Simulation summary

compound	space group	case	method	remark	result
lone Au ad-atom on Ru(0001)	-	-	r2SCAN+rVV10	this method missed its lab check on barriers; the program warned about an electronic state	hopping barrier along the easiest diffusion direction 0.111 eV
amorphous In-Zn oxide (In:Zn = 1:3)	-	O atom (bonded to 4 Zn; 3.13 Å from the defect) at interstitial H (charge -1; as a hydroxyl; nearest metals Zn at 2.2 Å, Zn at 2.4 Å, Zn at 2.4 Å, In at 2.6 Å and Zn at 2.7 Å)	HSE06 on r2SCAN geometries	such values missed their lab check; a learned potential made the glass; it may ionize in a larger cell; metals trap two of the electrons, and in HSE06 such forms are almost never as stable as charge +1; includes a lasting rearrangement of the glass	¹⁷O quadrupolar coupling constant C_Q -2.56 MHz
the reaction SiHI* → SiI* + H* on Mo(321)	-	-	harmonic transition-state theory on RPBE//rev-vdW-DF2	-	lg(k$_{fwd}$/s⁻¹) at 200 °C 12.9; lg(k$_{fwd}$/s⁻¹) at 300 °C 12.9; lg(k$_{fwd}$/s⁻¹) at 400 °C 13.0; log10(k$_{rev}$/s⁻¹) at 300 °C, per site at unit coverages 9.0
bare W(110)	-	reaction MoOF4 → MoF4* + O* at a full inhibitor layer of acetylacetone (enol) (bound by Hacac → C5H7O2* + ½ H2; 2.7 per nm²), less one molecule per cell,, 1.48 nm² cell	r2SCAN+rVV10	-	interatomic distance between the reacting molybdenum and oxygen atoms at the transition state 2.28 Å; interatomic distance between the reacting molybdenum and tungsten atoms at the transition state 2.43 Å; interatomic distance between the reacting oxygen and tungsten atoms at the transition state 2.02 Å
bond scission of adsorbed CHCHCHCHC(C)O that gives CCHCHCHC(C)O* and H* on iridium (211)	-	-	rev-vdW-DF2	-	r(C···H) of the scissile bond in the transition structure 1.49 Å; ν$_{imag}$ of the transition state (magnitude, slab frozen) 836 cm⁻¹; net Bader charge on the adsorbate in the activated complex -0.86 e; zero-point vibrational energy correction to the forward reaction barrier -0.12 eV
gaseous BH(OH)2	-	name: dihydroxyborane	PBE0-D3(BJ)//ωB97X-D3(BJ)	not checked against measurements	vertical ionization energy 12.08 eV; adiabatic ionization potential 10.94 eV
oxidation of the Si–Si bond in the silicon cluster model Si(SiH$_{3}$)F$_{2}$–SiH$_{3}$ by aqueous peracetic acid	-	3 additional explicit water molecules, 1 M etchant, stepwise oxidation	ωB97M-V/C-PCM//B3LYP-D4	this method missed its lab check	effective activation Gibbs energy at 25 °C (maximum rise above the lowest preceding minimum, reactants included) 72.2 kJ mol⁻¹; log10 of the Eyring rate constant per bond (s⁻¹) at 25 °C and 1 M etchant 0.2
an isolated pair of neutral Se and Te atoms	-	lowest electronic state found, spin-unrestricted	scalar-relativistic r2SCAN	-	number of unpaired electrons (n$_{α}$ − n$_{β}$) at r = 0.3 Å 2; number of unpaired electrons (n$_{α}$ − n$_{β}$) at r = 0.45 Å 4; number of unpaired electrons (n$_{α}$ − n$_{β}$) at r = 0.5 Å 4; number of unpaired electrons (n$_{α}$ − n$_{β}$) at r = 0.6 Å 4; number of unpaired electrons (n$_{α}$ − n$_{β}$) at r = 0.7 Å 2; number of unpaired electrons (n$_{α}$ − n$_{β}$) at r = 0.8 Å 2
gas-phase reaction SiF2(CH3)2 → SiF2CH3 + CH3	-	-	a collision-limit estimate on ωB97M-V//PBE0-D3(BJ) with Lindemann falloff	not checked against measurements	lg(k$_{upper}$ / s⁻¹) at 300 °C, 100 Pa of N$_{2}$ -19.2
gas-phase ion-pair formation e⁻ + SiH3(OtBu) → SiH2(OtBu)⁺ + H⁻ + e⁻	-	-	ωB97M-V//ωB97X-D3(BJ)	not checked against measurements	thermochemical threshold at 0 K 9.71 eV
the reaction CH2NCH* → CH2* + HCN* on Hf/N-terminated HfN(100)	-	-	optB88-vdW//rev-vdW-DF2	the same calculation in rev-vdW-DF2 missed its lab check; the program warned about an electronic state	E$_{TS}$ − E$_{IS}$, with the adsorbed reactant as initial state 0.75 eV
a free-standing (001) film of 6 cation layers cut from monoclinic (P21/c) HfO2	-	2×1 cell, bare, doped with 2 N for O and 1 O vacancy per 53 Å² cell, dopants in the outermost cation layer	one-shot HSE06 on r2SCAN+rVV10 orbitals and geometries	not checked against measurements; the k-mesh can miss a band edge	ionization energy (IE) on the side nearer the dopant atoms 7.58 eV; ionization energy (IE) on the side opposite the dopants 7.66 eV; electron affinity χ on the dopant side 2.69 eV; E$_{EA}$ at the face opposite the dopant side 2.77 eV; calculated band gap (counting any surface states) 4.89 eV
single gas-phase pair of neutral H and I atoms	-	stationary I atom bombarded by H at the stated lab energy, classical treatment, repulsive wall only, lowest state found	scalar-relativistic r2SCAN	not checked against measurements	cross-section for nuclear stopping at an energy of 101 eV 1.93 eV Å²; cross-section for nuclear stopping at an energy of 302 eV 2.69 eV Å²; cross-section for nuclear stopping at an energy of 1008 eV 3.32 eV Å²; cross-section for nuclear stopping at an energy of 3024 eV 3.22 eV Å²
V2P	Pnma	r2SCAN structure, axes b < a < c	PBEsol	-	ballistic conductance per unit area across the (001) plane 0.592 ×10¹⁵ S/m²; ballistic conductance per unit area across the (100) plane 0.710 ×10¹⁵ S/m²; ballistic conductance per unit area across the (010) plane 0.589 ×10¹⁵ S/m²; ballistic conductance per unit area across the (110) plane 0.620 ×10¹⁵ S/m²; ballistic conductance per unit area across the (101) plane 0.664 ×10¹⁵ S/m²; ballistic conductance per unit area across the (011) plane 0.589 ×10¹⁵ S/m²
Mo in place of one Ni atom 4.0 Å below the Ni/Si-terminated NiSi(111) surface	-	axes b < a < c	r2SCAN+rVV10 on rescaled rev-vdW-DF2 geometries	the same calculation in rev-vdW-DF2 missed its lab check on pure metals	E$_{f}$(Mo_Ni) vs. solid Mo and FM bulk Ni 1.52 eV
α-Al$_{2}$O$_{3}$	R-3c	Ga incorporated on the Al sublattice (Ga$_{Al}$), net magnetization 1 μB (q = -1), 0 μB (q = -2)	HISS	one charge is never the lowest (negative U); this method missed its lab check	trap level E$_{t}$ − E$_{v}$ (2−/1−) 7.91 eV; trap depth E$_{c}$ − E$_{t}$ (2−/1−) 1.53 eV
dissociation of SiH$_{3}$Cl* into SiH$_{3}$* and Cl* on the Si-terminated CoSi$_{2}$(111) surface precovered with 16.1 Si atoms/nm²	-	slab cell with a surface area of 1.12 nm²	rev-vdW-DF2	-	r(Si···Cl) of the scissile bond in the transition structure 2.35 Å; ν$_{imag}$ of the transition state (magnitude, slab frozen) 261 cm⁻¹; net Bader charge on the adsorbate in the activated complex -0.17 e; zero-point vibrational energy correction to the forward reaction barrier -0.04 eV
SiH$_{3}$SiH$_{2}$SiH$_{2}$* → SiH$_{2}$SiH$_{2}$* + SiH$_{3}$* on Si-terminated Mo$_{3}$Si(110)	-	-	optB88-vdW//rev-vdW-DF2	not checked against measurements; an adsorbate has partly split	Δ$_{r}$E for separately adsorbed species -0.79 eV
a-SiO$_{2}$	-	one NO molecule, diffusion bottleneck of a single cell, in an Si8O8 ring, centered 2.04 Å from the closest atom of the guest-free glass, closest contact d(N–O) = 2.47 Å	PBE0-D3(BJ) on r2SCAN+rVV10 geometries	not checked against measurements; a learned potential made the glass; the search can miss sites where the gas takes an electron or reacts	activation energy for permeation, from the gas phase to the top of the easiest path through the glass 0.72 eV; diffusion activation energy E$_{D}$ (maximum along the most favourable pathway through the glass, measured from the most stable site) 1.05 eV
rhombohedral ZnInGaO$_{4}$	R3m	Cr interstitial (Cr$_{i}$)	DD-RSH-CAM	a lower state may be missing; less sure for a partly filled d or f shell; an unsure finite-size correction; the carriers may be the host's own; a charge may not be stable; the host's gap may be too wide; the guest may have taken a host atom's site; this method missed its lab check	trap level E$_{t}$ − E$_{v}$ (4+/6+) 0.52 eV; trap depth E$_{c}$ − E$_{t}$ (4+/6+) 3.94 eV
cubic (B1) GaN with 6.25% Be on the cation sublattice and 2.08% compensating vacancies on the N sublattice	-	σ = 0, single SQS configuration, Ga$_{45}$Be$_{3}$N$_{47}$	LDA	the same calculation in r2SCAN+rVV10 missed its lab check	energy relative to the wurtzite-type (B4) structure 805.8 meV per formula unit
cubic TiN	Fm-3m	Pd_Ti at the unstable stacking fault along the 1/2[1-10] slip path on (110)	PBEsol on r2SCAN geometries	not checked against measurements; a lower structure may be missing	segregation energy at the site closest to the fault plane (negative = bound) -1.629 eV; E$_{seg}$ at the most stable site near the fault, negative for binding -1.602 eV
alpha-GaN	-	Y incorporated on the Ga sublattice (Y$_{Ga}$), using elemental reference phases for the atomic chemical potentials	HSE06	a hybrid suits this metal reservoir poorly; not checked against measurements	formation energy with the Fermi level at midgap -0.88 eV; favoured charge state with the Fermi energy at the middle of the band gap 0.00 e; formation energy in the 0 charge state with the Fermi level at the valence band maximum -0.88 eV
gas-phase reaction Se(OH)2 → Se(OH) + OH	-	-	r2SCAN-D4//PBE0-D3(BJ)	not checked against measurements	bond dissociation enthalpy at 298 K 280.5 kJ mol⁻¹
aqueous half-reaction [Ru(NH3)4(H2O)2]³⁺ + e⁻ ⇌ [Ru(NH3)4(H2O)2]²⁺	-	-	ωB97M-V/SMD//B3LYP-D4 with no outer waters and a literature proton hydration energy	this method missed its lab check; the method's mean absolute error on like measurements is 0.49 V	standard reduction potential vs. SHE 0.60 V
an isolated pair of neutral Li and Zr atoms	-	lowest electronic state found, relative to the separate atoms	scalar-relativistic MP2	not checked against measurements	E$_{int}$ at R = 0.8 Å 70.43 eV; E$_{int}$ at R = 0.9 Å 46.17 eV; E$_{int}$ at R = 1 Å 30.27 eV; E$_{int}$ at R = 1.1 Å 19.83 eV; E$_{int}$ at R = 1.2 Å 13.09 eV; E$_{int}$ at R = 1.3 Å 8.824 eV
gas-phase ligand exchange Pt(MeCp)(CH3)3 + AlCl3 → Pt(CH3)3Cl + Al(MeCp)Cl2	-	-	PW6B95-D3(BJ)//ωB97X-D3(BJ)	not checked against measurements	Δ$_{r}$H(298 K) 84.0 kJ mol⁻¹
gaseous Al(NCO)	-	name: (isocyanato)aluminium	ωB97M-V//ωB97X-D3(BJ)	-	Al 3s AO contribution to the ionized MO (vertical ionization) 74 %; Al 3p AO contribution to the ionized MO (vertical ionization) 14 %; N 2s AO contribution to the ionized MO (vertical ionization) 5 %; RMS radius of the vertically ionized orbital 1.5 Å
gaseous [SrH2]2	-	-	PBE0-D3(BJ)	-	d$_{min}$(Sr-H), central atom to ligand 2.204 Å; upper end of the range of central Sr to ligand H distances 2.441 Å; IAO net atomic charge on the central strontium atom 1.59 e; q(Sr) of the central atom from Bader analysis 1.53 e; separation of the two central atoms 3.275 Å
dimerized Si(100) (2×1) with a monolayer of F, one on each dimer atom	-	O atom (bonded to Mo) of intact adsorbed MoO2Cl2, areal coverage of 0.85 per square nanometer	r2SCAN+rVV10	a bond of the surface opens	length of the O–Mo bond 1.66 Å; height above the topmost non-hydrogen atom of the adsorbate-free surface 1.3 Å
wurtzite ZnO	P63mc	interstitial O, charge +1, spin 1/2, about C1 symmetry, nucleus: O with 4 Zn at 1.93 to 1.98 Å, 2.86 Å from the atom with the most spin	HSE06	-	local p-channel spin population (PAW-sphere projection) 0.017 electrons
orthorhombic Si$_{2}$ON$_{2}$	Cmc2$_{1}$	Al interstitial (Al$_{i}$)	r²SCAN	-	aluminum Bader net charge at a total defect charge of +3 2.54 e; aluminum Bader net charge at a total defect charge of +2 1.80 e; aluminum Bader net charge at a total defect charge of +1 0.96 e; aluminum Bader net charge at a total defect charge of -2 2.54 e; aluminum Bader net charge at a total defect charge of -3 2.54 e